Simulation summary

acid-promoted Si-C bond cleavage of SiF3-CH2F by H3O⁺ in aqueous solution, a cluster model for as-deposited and plasma-treated low-k dielectrics (with 3 extra explicit water molecules and 1 M etchant, via an associative route) was studied in ωB97M-V/SMD//B3LYP-D4 (remark: this method missed its lab check; in ωB97M-V/SMD it lies below a neighboring minimum, so is no barrier from that side; probably too high, as the hydronium must stay beside the bond), where its Gibbs free energy of the first transition state (Si-O bond formation and H transfer) relative to the separated reactants at 25 °C equals 38.9 kJ mol⁻¹.
Gallium on the nitrogen site in Ta2N (tantalum heminitride) (P-31m, no. 162) (most favorable crystallographically distinct site, rich conditions limited only by the pure elements or spontaneous vacancies, no other intermetallics or compounds included) was studied in PBEsol on r²SCAN geometries (remark: not checked against measurements), where its solution energy of Ga under Ta-rich conditions, relative to bulk Ga equals 3.50 eV and its solution energy of Ga under N-rich conditions, relative to bulk Ga equals 6.67 eV.
Within r2SCAN, an oxygen self-interstitial adjacent to hafnium on the lanthanum site in hexagonal lanthanum(III) oxide (P-3m1, no. 164) (global-minimum configuration found for each charge state) (remark: one charge would lose its carrier to a band; not checked against measurements) is found to have a (+2/+1) thermodynamic transition level above the valence band edge of -0.09 eV, a d(E_T − E_V)/dp, +2/+1 level of -23 meV/GPa and a linear pressure coefficient of E_CBM − ε(+2/+1) of 24 meV/GPa.
An In atom (bonded to 4 O at 2.05 to 2.11 Å) in amorphous 1:4:1 indium-gallium-zinc oxide (pristine, quenched model 8) was studied in HSE06 on r²SCAN geometries (remark: such values missed their lab check, which had only other elements; a learned potential made the glass), where its ¹¹⁵In C_Q equals 230 MHz.
Within rev-vdW-DF2, an ordered monolayer of the amine C12H27N (R-NH2 → RNH2*, R = dodecyl) on bare GaN(10-10) surface (2-molecule cell, 2.43 molecules/nm²) (remark: this kind of calculation missed its lab check; protons moved, so the layer isn't quite the equation's product) is found to have a monolayer thickness (top atom of the uncoated surface to top atom of the molecules, excluding H) of 8.2 Å.
Within TASK, interstitial H near the interface of SiO2 on relaxed Si0.75Ge0.25(001) (on the a-SiO2 side, 5.8 Å from interface 2, bonds: 1 O at charge +1, 1 Si at charge -1) (remark: one site in one model; its depth differs with its charge; the same calculation in HSE06 missed its lab check) is found to have a spacing of the (q/q−1) and (q+1/q) charge transition levels, U_eff = ε(q/q−1) − ε(q+1/q), at q = 0 of -1.19 eV.
diffusion of S along the fcc Rh Σ5 (310)[001] symmetric tilt GB was studied in r2SCAN (remark: this method missed its lab check), where its activation energy for diffusion along [001] (including any defect formation energy) equals 1.26 eV, its activation energy for diffusion along [1-30] (including any defect formation energy) equals 1.24 eV, its activation energy difference relative to bulk diffusion, along the easiest direction equals -0.93 eV and its activation energy in the easiest direction minus the bulk value, plus the segregation energy equals -2.77 eV.
Al(CH3)3 adsorbed on Al-terminated Al3Ti(110) precovered with 3.6 N(CH3)2 per nm² (1.4 nm² cell) was studied in rev-vdW-DF2 (remark: this method missed its lab check on clean surfaces; an adsorbed state may be short-lived; it may split as it lands; it binds differently on the clean surface), where its ΔE_ads relative to the clean surface (positive = weaker adsorption) equals 0.43 eV.
a single Co adatom on the Ta(110) surface alloy with 25 at.% Ti in the outermost layer was studied in transition-state theory on r²SCAN+rVV10 with PBEsol's prefactor (remark: not checked against measurements; functionals disagree on its spin; the slab's magnetism may be an artefact; the added element's arrangement is assumed; the prefactor is assumed, and may be tenfold off), where its adatom-surface atom exchange rate per path at 25 °C equals 1.1e-12 s⁻¹, its adatom-surface atom exchange rate per path at 100 °C equals 8.2e-08 s⁻¹, its adatom-surface atom exchange rate per path at 250 °C equals 0.029 s⁻¹ and its adatom-surface atom exchange rate per path at 400 °C equals 34 s⁻¹.
tmeda adsorbed on Al-terminated NiAl(100) (tmeda: tetramethylethylenediamine) was studied in rev-vdW-DF2, where its ΔZPVE on adsorption equals 0.07 eV, its total net Bader charge summed over the adsorbate atoms equals -0.39 e, its ΔΦ (after minus before adsorption) at one adsorbate per 1.0 nm² equals -1.75 eV and its maximum harmonic vibrational wavenumber of the adsorbate equals 3013 cm⁻¹.
Within B2GP-PLYP-D3(BJ)//ωB97X-D3(BJ), gaseous WCl5(OSiMe3) (name: pentachloro(trimethylsiloxo)tungsten) (remark: not checked against measurements; the ion is at best metastable) is found to have an adiabatic IP of 9.42 eV.
Within PBEsol, Cu on Pt's site at the 1/2⟨110⟩ 60° dislocation in Pt (Fm-3m) (Burgers vector 1/2⟨110⟩, line along ⟨110⟩, glide plane (111), one defect per 8.3 Å of line) is found to have a Cu nearest-neighbour distance in bulk of 2.73 Å and a Löwdin atomic charge on Cu (bulk) of 0.50 e.
Within r²SCAN with HSE06 band edges, arsenic on the magnesium site in ordered Mg0.5Zn0.5O (Pmc2_1, no. 26) (alloy with ordered site occupancies, growth conditions best suited to forming the defect, μ_As − μ_As(elemental) = 0 eV, μ_Mg − μ_Mg(elemental) = -3.64 eV) (remark: the host itself is unstable; the chemical potentials are unsure; not checked against measurements) is found to have a formation energy at the VBM for charge state +2 of -2.75 eV, a formation energy at the VBM for charge state +1 of -1.24 eV and an E_form (E_F at midgap) of 0.69 eV.
(Pb + Ta)-doped rutile TiO2 (16-f.u. cell, Ti sites substituted with 1 Pb and 2 Ta) (stress-free P1 phase, most stable arrangement tested, ideal rutile frame with a ≤ b, single-domain state at fixed strain and 0 K) was studied in LDA (remark: the same calculation in r2SCAN+rVV10 missed its lab check; the rutile cell can't hold a distortion that may lower it; the cell is polar, so this may be a frozen ferroelectric's response; the gap is narrow, which makes responses unsure; undoped rutile TiO2 comes out much too soft), where its average static dielectric constant equals 343, its static dielectric tensor component ε_aa equals 290, its total (electronic + ionic) dielectric constant along b equals 358 and its zero-frequency relative permittivity for E ∥ c equals 380.
A vacancy on the oxygen sublattice adjacent to yttrium on the zirconium site in ordered Hf0.5Zr0.5O2 (Pc, no. 7) (at an O site coordinated by 1 Hf and 2 Zr (mean distance 2.11 Å), magnetic moment 0 μB in charge state -1 and 1 μB in charge state -2, metastable configuration in charge state -1) was studied in HISS (remark: one charge is never the lowest (negative U); the pair isn't bound at some charges), where its mass-weighted lattice relaxation ΔQ between the -1 and -2 charge states equals 2.28 amu^½ Å and its largest atom displacement on changing charge state, -1/-2 equals 0.13 Å.
Within r²SCAN+rVV10, the reaction CBr4(g) → CBr3* + Br* (dissociative adsorption; CBr3 goes to the P atom and Br to the Ga atom) at the two atoms of one dimer (bare Ga and bare P) on (2×4) mixed-dimer phase of the bare GaP(001) surface (in-plane supercell area 2.36 nm²) is found to have a zero-point vibrational contribution to ΔE_ads in the pre-reaction state of 0.00 eV and a zero-point correction to ΔE_rxn, from the separated reactants to the product of 0.02 eV.
An O atom (bonded to 4 Zn; 2.76 Å from the defect) at interstitial H (charge -1; as H on metal; nearest metals Zn at 1.7 Å, Zn at 1.7 Å, Zn at 2.2 Å, Zn at 2.8 Å and Zn at 3.4 Å) in amorphous Ga-Zn mixed oxide with a molar Ga-to-Zn ratio of 1:5 was studied in LAK on r²SCAN geometries (remark: such values missed their lab check; a learned potential made the glass; usually not the lowest form at this charge), where its C_Q (e²qQ/h) of ¹⁷O equals -1.78 MHz.
Within PBEsol, Al0.67Sc0.33N in the flat-layer P6_3/mmc-type hexagonal structure (planarity imposed), 16.7% of cation sites occupied by Y (lattice-matched in plane to wurtzite (0001), biaxially strained by +2%, one SQS supercell (Al24Sc16Y8N48)) (remark: not checked against measurements) is found to have an energy difference from the wurtzite film, E − E_film(wurtzite) of 62.1 meV per formula unit.
Within ωB97M-V/SMD//B3LYP-D4, the second intermediate of the Si(OH)3–OSi(OH)2F cluster (modelling SiO2) during hydrolytic cleavage of its Si–O bond in water (3 further explicit waters, in pure water, associative path; at this point: adduct) is found to have a WBI of the Si–O bond to the leaving group of 0.53, a charge of the central Si in Knizia's intrinsic atomic orbital scheme of 1.88 e and a q_IAO(leaving O) of -1.04 e.
Within r²SCAN ΔSCF on r²SCAN+rVV10 geometries, a Cl atom (bonded to Sn, and to Ti of the surface; one of 4 alike) of intact adsorbed SnCl4 on bare TiN(100) surface (θ = 0.86 nm⁻²) (remark: not checked against measurements) is found to have a Cl 2p3/2 BE shift (after adding the work function of the surface without adsorbates, reference: Cl attached to Sn in SnCl4 vapor) of -4.62 eV, a Cl 2p3/2 BE shift, initial-state part (adsorbate-free surface WF added, reference: Cl bonded to Sn in gas-phase SnCl4) of -2.54 eV and a Cl 2p3/2 BE shift due to final-state effects, referenced to Cl bound to Sn in SnCl4 vapor (WF of the adsorbate-free surface added to the BE) of -2.08 eV.
The reaction Si-H + HCl → Si-Cl + H2 of one molecule with one Si-H bond in hydrogenated amorphous silicon, with 10% H (modelled as H12Si108) (mean over 3 typical bonds) was studied in PBE0-D3(BJ) on r²SCAN+rVV10 geometries (remark: barely checked against measurements; a learned potential made the glass; probably about 0.2 eV too low, to judge by coupled cluster on molecules), where its transition-state energy above the molecule's lowest state beside the bond equals 0.31 eV.
The ligand transfer F* + AlCl(CH3)2 → Cl* + AlF(CH3)2, which hands Cl to a top Al atom (originally bonded to 5 F; already with 1 Cl in place of as many F) on 5-coordinate surface site on α-AlF3(01-12) (1.92 nm² slab cell) was studied in rev-vdW-DF2//r²SCAN+rVV10 (remark: not checked against measurements; other bonds change too; the ligand ends on another atom), where its reaction energy from the most strongly bound state found to the separated products equals 2.50 eV.
The reaction Si-Si + HCl → Si-Cl + H-Si of one molecule with one Si-Si bond in non-crystalline SiOₓ of composition x = 1.5 (Si44O66 cell) (one bond of length 2.42 Å picked for a low product, attacked Si linked to 2 O and 2 Si, leaving Si linked to 2 O and 2 Si making 102°, 111° and 117° with the bond) was studied in rev-vdW-DF2 on r²SCAN+rVV10 geometries (remark: the same calculation in r2SCAN+rVV10 missed its lab check on reaction energies; the glass is a bond-switching model), where its reaction energy relative to the gas-phase molecule and the pristine glass (negative = exothermic) equals -0.95 eV.
Within r2SCAN, an In atom (bonded to 5 O at 2.11 to 2.21 Å) in amorphous 10:1:1 indium-gallium-zinc oxide (pristine, quenched model 7) (remark: such values missed their lab check, which had only other elements; a learned potential made the glass) is found to have a ¹¹⁵In C_Q of 189 MHz and an EFG asymmetry parameter η of 0.47.